Within DD-PBE0 on HSE06 geometries, the N<sub>O</sub>–Ti<sub>Mg</sub> pair in magnesium oxide [Fm-3m] (charge +2, spin 1/2, about C2v symmetry) is found to have a total spin-up minus spin-down population of the Mg atoms of 0.05 electrons, a total spin-up minus spin-down population of the N atoms of 0.78 electrons, a total spin-up minus spin-down population of the O atoms of 0.19 electrons and a total spin-up minus spin-down population of the Ti atoms of -0.02 electrons. Within HSE06, C on Ge's site next to N on Ge's site in diamond-cubic Ge [Fd-3m] (net spin 1 μB at charge -2 and 0 μB at charge -3) (remark: it has rearranged away from the named sites; one charge is never the lowest (negative U); depends on the cell's size; such barriers missed their lab check, and real ones can be far lower) is found to have an electron capture barrier E<sub>b</sub> (classical, CCD, initial charge state q = -2) of 0.01 eV and a Marcus-theory energy barrier to electron capture, initial charge -2 of 0.01 eV. the elementary step CH<sub>3</sub>CH<sub>2</sub>OH* ⟶ CH<sub>2</sub>CH<sub>2</sub>OH* + H* on an Ir(111) surface precovered with hexafluoroacetylacetonate at 1.9 nm⁻² (1.61 nm² cell, hfac: hexafluoroacetylacetonate) was studied in RPBE//rev-vdW-DF2 (remark: the reactant is unbound in this method, so this means little), where its forward activation barrier from the adsorbed reactant equals 0.87 eV. the reaction HfI4(g) + 1/2 H2(g) + NH3(g) → HfN(s) + 4 HI(g) was studied in rev-vdW-DF2 (remark: this method missed its lab check, putting depositions too far uphill), where its electronic reaction energy ΔE<sub>r</sub> equals 2.11 eV, its free energy change of the reaction at 200 °C, 1 bar of each gas equals 0.88 eV, its free energy change of the reaction at 300 °C, 1 bar of each gas equals 0.71 eV and its free energy change of the reaction at 400 °C, 1 bar of each gas equals 0.54 eV. the reaction CH3C(C)CH* → CH3CCH* + C* on Al/Co-terminated CoAl(110) was studied in harmonic transition-state theory on r²SCAN+rVV10//rev-vdW-DF2 (remark: the same calculation in rev-vdW-DF2 missed its lab check on barriers; the slab's lower magnetic state isn't used), where its log₁₀(k_−1/s⁻¹), reverse step, per site with θ = 1 for each reacting adsorbate, T = 300 °C equals -0.3. Within r²SCAN+rVV10, wurtzite AlN:Mg,Zr (25 cation% Mg, 25 cation% Zr, substituted only in every second basal plane) (stress-free, Al24Mg12Zr12N48 cell) (remark: the same calculation in HSE06 missed its lab check) is found to have a calculated VBM–CBM gap (counting any defect levels) of 1.5 eV. O on N's site at the perfect basal screw dislocation in AlN [P63mc] (Burgers vector 1/3⟨11-20⟩, line along ⟨11-20⟩, core structure: shuffle set, in the middle of a six-membered ring, one defect per 12.4 Å of line) was studied in dielectric-dependent r²SCAN hybrid on r²SCAN geometries (remark: the same calculation in r2SCAN missed its lab check in Si), where its binding energy to the dislocation in charge state +1 (positive = attractive) equals 0.69 eV. The N<sub>O</sub>–N<sub>O</sub> pair in IGZO [P2/m] (Ga and Zn ordered in rows, charge +1, spin 1/2, on the O site with 2 Ga and 2 Zn at a mean 1.99 Å and the O site with 2 Ga and 2 Zn at a mean 1.99 Å, about C2h symmetry, nucleus: N with 1 N at 1.39 Å, 1 Ga at 1.85 Å and 2 Zn at 2.27 to 2.29 Å, part of the defect and with the most spin, mean of 2 alike) was studied in PBEsol on HSE06 geometries, where its ¹⁴N isotropic hyperfine coupling constant equals 10.5 MHz, its axial part b of the ¹⁴N hyperfine interaction (A∥ = a<sub>iso</sub> + 2b) equals 19.0 MHz and its integrated spin magnetization in the atom's Voronoi volume equals 0.377 electrons. vacancy-compensated Pr-doped ZrO<sub>2</sub> in the antipolar Pbca structure, 18.8% Pr on cation sites, 4.69% V_O on O sites (stress-free, one quasi-random Zr26Pr6O61 cell) was studied in r²SCAN+rVV10, where its crystal volume per cation-sublattice site equals 35.35 Å³. An O atom (bonded to 1 In and 2 Ga; 3.34 Å from the defect) at interstitial H (charge -1; as a hydroxyl; nearest metals Ga at 2.6 Å, Ga at 2.6 Å, Ga at 2.8 Å, Ga at 2.8 Å and In at 3.0 Å) in amorphous indium gallium oxide with an atomic In:Ga ratio of 1:5 was studied in HSE06 on r²SCAN geometries (remark: such values missed their lab check; a learned potential made the glass; the structure isn't a minimum in HSE06; metals trap two of the electrons, and in HSE06 such forms are almost never as stable as charge +1; includes a lasting rearrangement of the glass), where its ¹⁷O QCC (C_Q) equals 4.99 MHz. Within r²SCAN+rVV10, a single V adatom on a MoTe<sub>2</sub> monolayer is found to have a d<sub>TS</sub>(ad–Te), shortest, lowest-barrier hop of 2.71 Å, a perpendicular height at the transition state for the most favourable hop, referenced to the clean surface's highest atom of 2.02 Å, a Bader charge at the saddle point for the most favorable hop of 0.54 e and an abs(m<sub>s</sub>) of the adatom from Hirshfeld partitioning, saddle point of the lowest-barrier hop of 3.90 Bohr magnetons. Mo<sub>i</sub> in ordered Ga<sub>0.25</sub>Al<sub>0.75</sub>P [P-43m] (an ordered alloy) was studied in HSE06 (remark: a lower state may be missing; less sure for a partly filled d or f shell; this method missed its lab check), where its transition level ε(+/2+) measured from the VBM equals 0.56 eV, its transition level ε(+/2+) measured down from the CBM equals 1.75 eV, its transition level ε(0/+) measured from the VBM equals 1.15 eV and its transition level ε(0/+) measured down from the CBM equals 1.15 eV. Within r²SCAN with HSE06 band edges, As<sub>i</sub> in hafnium silicate [I4<sub>1</sub>/amd] (in the growth that favours it most, with chemical potentials relative to the elements of 0 eV for As) (remark: a lower state may be missing; an unsure finite-size correction; not checked against measurements) is found to have a formation energy (charge +5, Fermi level at VBM) of -5.83 eV, a formation energy (charge +4, Fermi level at VBM) of -3.86 eV, a formation energy (charge +3, Fermi level at VBM) of -2.31 eV and a formation energy (charge -5, Fermi level at VBM) of 37.34 eV. an N vacancy close to the SiO<sub>2</sub>/Al<sub>0.25</sub>Ga<sub>0.75</sub>N interface for the two polar orientations of Al<sub>0.25</sub>Ga<sub>0.75</sub>N (3.9 Å into the Al0.25Ga0.75N from interface 1, the metal face, (0001), of Al0.25Ga0.75N against SiO2, total charge +2, reaction: H in the N vacancy → the vacancy + H on a nearby anion) was studied in r²SCAN + transition-state theory with a kT/h prefactor (remark: one path at one site in one model; not checked against measurements), where its log10 k<sub>f</sub> (k<sub>f</sub> in s⁻¹, ZPE-corrected) at 125 °C equals -13.4 and its log10 k<sub>f</sub> (k<sub>f</sub> in s⁻¹, ZPE-corrected) at 400 °C equals -2.4. MeOH adsorbed on GaN(10-10), with one F on each top Ga and one H on each top N (coverage 1.01 per nm², intact) was studied in rev-vdW-DF2//r²SCAN+rVV10 (remark: not checked against measurements), where its E<sub>ads</sub> (negative for stable adsorption) equals -0.74 eV. Within HSE06 on r²SCAN geometries, an O atom (neighbours Ga at 1.93 Å (which has 3 O), Zn at 2.02 Å (4 O), Zn at 2.02 Å (4 O), Zn at 2.04 Å (4 O); 2.87 Å from the defect) at an O vacancy holding one H (charge 0; as H on metal; the missing O was bonded to 2 Ga and 1 Zn; nearest metals Zn at 1.7 Å, Ga at 2.1 Å, Ga at 2.1 Å, Ga at 3.4 Å and Zn at 3.4 Å) in amorphous gallium zinc oxide with an atomic Ga:Zn ratio of 1:2 (remark: a learned potential made the glass; it may ionize in a larger cell; this form is never the stable one in HSE06) is found to have a N<sub>s</sub>↑ − N<sub>s</sub>↓ in the atom's PAW sphere of 0.010 electrons and an α minus β p-electron population in the atom's PAW sphere of 0.057 electrons. a threefold-coordinated Si atom with one dangling bond and three Si neighbours, near the interface between HfSiO<sub>4</sub> and Si(001) (0.5 Å into the Si from interface 2, the lower (001) face of Si against HfSiO4, total charge 0, reaction: Si• + H2O → Si-OH + H) was studied in r²SCAN + harmonic transition-state theory (remark: one path at one site in one model; the released atom ends up bonded, not free; an end point may not be fully relaxed; more than one step, with one saddle converged; the path dips below its end; only H's modes are counted; no tunnelling; not checked against measurements), where its deuterium kinetic isotope effect (k<sub>H</sub>/k<sub>D</sub>) for the backward reaction at 125 °C equals 3.2 and its deuterium kinetic isotope effect (k<sub>H</sub>/k<sub>D</sub>) for the backward reaction at 400 °C equals 2.0. Within RPBE//rev-vdW-DF2, atomic H adsorbed on Al/Ir-terminated IrAl(110) precovered with 15.6 Al per nm² (1.02 nm² cell) (remark: the same calculation in rev-vdW-DF2 missed its lab check on clean surfaces) is found to have an E<sub>f</sub> [reference species: H<sub>2</sub>(g)] of -0.02 eV and a change in adsorption energy relative to the clean surface (positive = weaker binding) of 0.49 eV. An In atom (with a share of the trapped electrons; neighbours O at 2.09, 2.25 and 2.32 Å; H at 2.21 Å; nearest metal In at 2.88 Å; 1.92 Å from the defect) at an O vacancy with one H 2.5 Å away (charge -1; as H on metal; the missing O was bonded to 3 In; the metals nearest to the vacant site are In at 1.9 Å, In at 2.2 Å, In at 2.4 Å, In at 2.5 Å and Ga at 3.6 Å) in In-Ga-Zn oxide (amorphous, 5:1:6 metal atomic ratio) was studied in LAK on r²SCAN geometries (remark: such values missed their lab check, which had only other elements; a learned potential made the glass; it may ionize in a larger cell; metals trap two of the electrons, and in HSE06 such forms are almost never as stable as charge +1; includes a lasting rearrangement of the glass), where its ¹¹⁵In quadrupole coupling C_Q (eQV_zz/h) equals -382 MHz and its quadrupole asymmetry parameter η equals 0.50. Within HSE06 ΔSCF, an In atom (bonded to 5 O at 2.07 to 2.25 Å; bonded to the added O; 0.6 Å into the amorphous InGaZn4O7 from the interface) at interstitial O (charge -2; 2.2 Å into the amorphous InGaZn4O7 from the interface) in a stack of amorphous InGaZn<sub>4</sub>O<sub>7</sub> with an amorphous Al<sub>2</sub>O<sub>3</sub> overlayer (remark: atoms' shifts narrowly missed their lab check; one small model of the interface; includes a wider rearrangement of the stack) is found to have a core-level shift (CLS) of In 3d from its mean binding energy inside the pristine (defect-free) amorphous InGaZn<sub>4</sub>O<sub>7</sub> of -0.47 eV. Within HSE06, a vacancy of Si next to interstitial H in alpha-quartz SiO2 [P3221] (net spin 1 μB at charge -2 and 0 μB at charge -3, in a metastable form at charge -3) (remark: one charge is never the lowest (negative U); an unsure charge correction; other motions may carry the capture; the carrier changes its orbital on the way; one vibration describes it poorly; such barriers missed their lab check, and real ones can be far lower) is found to have a ΔE<sub>b</sub> for h⁺ capture (Marcus), initial charge state -3 of 1.56 eV. F at an interstitial site in amorphous In-Zn oxide (In:Zn = 1:5 at. ratio) (mean over sites) was studied in HISS + transition-state theory with r²SCAN prefactors (remark: a learned potential made the glass; not checked against measurements; a lower hop is often missed; one hop doesn't show how mobile it is), where its log10(rate/s⁻¹) of the lowest-barrier F hop to a new site, q = -1, T = 100 °C equals -0.8, its log10(rate/s⁻¹) of the lowest-barrier F hop to a new site, q = -1, T = 250 °C equals 3.3 and its log10(rate/s⁻¹) of the lowest-barrier F hop to a new site, q = -1, T = 400 °C equals 5.5. Within PBEsol (partly with r²SCAN force constants) + T-matrix and Boltzmann transport, As on O's site in bixbyite In2O3 [Ia-3] (charge +3, As relaxed off the site, like an interstitial beside a vacancy, no free-carrier scattering, 1e20 defects/cm³) (remark: the same calculation in r2SCAN missed its lab check on dopants that give free carriers; the defect's scattering is probably a little low) is found to have a mean phonon-defect scattering rate τ⁻¹ at a frequency of 0.5 THz of 0.44 ns⁻¹, a mean phonon-defect scattering rate τ⁻¹ at a frequency of 1 THz of 13 ns⁻¹, a mean phonon-defect scattering rate τ⁻¹ at a frequency of 1.5 THz of 160 ns⁻¹, a mean phonon-defect scattering rate τ⁻¹ at a frequency of 2 THz of 150 ns⁻¹, a mean phonon-defect scattering rate τ⁻¹ at a frequency of 3 THz of 170 ns⁻¹ and a mean phonon-defect scattering rate τ⁻¹ at a frequency of 4 THz of 150 ns⁻¹. Within r²SCAN+rVV10, a Ti atom (in Cl2Ti; bonded to 2 Cl, and to 4 Pt of the surface) of the adsorbed product of the step TiCl3* → TiCl2* + Cl* (earlier: TiCl4 dissociates at its bond to Cl) on clean Pt(111) (coverage 0.94 per nm²) (remark: the program warned about the relaxation's electronic state; the product may have lower forms) is found to have a Ti-Cl bond distance of 2.22 Å, a shortest Ti(adsorbate)–Pt(surface) bond length of 2.39 Å, a longest adsorbate–surface Ti–Pt bond of 3.10 Å and a height z (z = 0 at the top heavy atom of the adsorbate-free surface) of 2.0 Å. The etch step *GaF2 + F2(g) → *GaF2-F + F (on 1 P), where F is shared with Ga (F2 splitting its F-F bond; once the site has reacted with 2 F2) on clean (110) facet of GaP (1.25 nm² cell) was studied in r²SCAN+rVV10 (remark: the molecule first splits at other atoms; the saddle covers only a later part of the step; charges from the smooth valence density), where its combined Bader charge at the saddle point of the atoms originally in the gas phase equals -1.54 e. the reaction CNH* → CN* + H* on Si-terminated IrSi(011) (axes b < a < c) precovered with 15.3 Si per nm² (1.57 nm² cell) was studied in harmonic transition-state theory on rev-vdW-DF2 (remark: this method missed its lab check on clean surfaces' barriers; the surface itself rearranges; an adsorbed state may be short-lived; the barrier may be far too high, as the path may not begin at the reactant's lowest pose; the layer is metastable), where its log10 k<sub>fwd</sub> (s⁻¹) at 200 °C equals 4.4, its log10 k<sub>fwd</sub> (s⁻¹) at 300 °C equals 6.1 and its log10 k<sub>fwd</sub> (s⁻¹) at 400 °C equals 7.4. Within LAK ΔSCF on r²SCAN geometries, an In atom (with a share of the trapped electrons; neighbours O at 2.07, 2.24, 2.25 and 2.36 Å; nearest metal Zn at 2.56 Å; 3.49 Å from the defect) at interstitial H (charge -1; as a hydroxyl; nearest metals Zn at 2.6 Å, In at 2.9 Å, In at 2.9 Å, Ga at 3.0 Å and In at 3.1 Å) in amorphous In-Ga-Zn oxide (In:Ga:Zn = 3:1:1) (remark: not checked against measurements; a learned potential made the glass; it may ionize in a larger cell; metals trap two of the electrons, and in HSE06 such forms are almost never as stable as charge +1; without the cell's charged background, about 0.2 eV higher per unit of positive charge) is found to have an In 3d BE shift vs. mean In BE of the defect-free film of -0.62 eV. Within r²SCAN, Mg replacing Al at the Σ11(113)[1-10] symmetric tilt GB of L1_2-Al<sub>3</sub>Sc (one solute atom per 1.11 nm²) (remark: not checked against measurements) is found to have a Rice-Wang change in work of separation per solute atom, solute left in its as-cleaved position (negative if embrittling) of 0.39 eV, a work of separation with solute minus that without, per area (solute not moved to another surface site after cleavage) of 0.06 J/m² and an E<sub>seg</sub>^FS (substitutional in bulk Al<sub>3</sub>Sc → as-cleaved surface site, negative = bound) of 0.23 eV. Intact adsorbed SiH3(NEt2) on clean (010)-oriented NiSi surface (Pnma convention, b shorter than a and c) (coverage 0.89 per nm²) was studied in r²SCAN on r²SCAN+rVV10 geometries (remark: the thin slab distorts; the surface is metastable, as it has a lower form), where its work function of the adsorbate-covered surface equals 3.60 eV. Within transition-state theory with Eckart tunneling on CCSD(T)//ωB97X-D3(BJ), the reaction of SiCl<sub>3</sub>NH<sub>2</sub> with NH<sub>3</sub> to form SiCl<sub>2</sub>(NH<sub>2</sub>)<sub>2</sub> and HCl in the gas phase (remark: the same calculation in ωB97M-V missed its lab check on rates) is found to have a log₁₀[k<sub>∞</sub>(100 °C)/(cm³ molec⁻¹ s⁻¹)] of -20.1, a log₁₀[k<sub>∞</sub>(200 °C)/(cm³ molec⁻¹ s⁻¹)] of -18.9, a log₁₀[k<sub>∞</sub>(300 °C)/(cm³ molec⁻¹ s⁻¹)] of -18.0 and a log₁₀[k<sub>∞</sub>(400 °C)/(cm³ molec⁻¹ s⁻¹)] of -17.4. Zn at the Σ9 (114)[1-10] symmetric tilt grain boundary in fcc Cu (substituting on the most open Cu site, one solute atom per 1.08 nm²) was studied in r²SCAN (remark: this method missed its lab check), where its solute binding energy relative to a substitutional site in bulk Cu, negative if bound equals -0.08 eV. Co [P63/mmc] (in shear on (11-20) along [0001], other stresses relaxed) was studied in PBEsol (remark: past the first instability in PBEsol), where its strain perpendicular to the slip plane at a shear strain of 12.2% equals -0.9 %, its strain perpendicular to the slip plane at a shear strain of 14% equals -1.2 %, its strain perpendicular to the slip plane at a shear strain of 15.5% equals -1.5 %, its strain perpendicular to the slip plane at a shear strain of 17.5% equals -2.0 % and its strain perpendicular to the slip plane at a shear strain of 21% equals -3.5 %.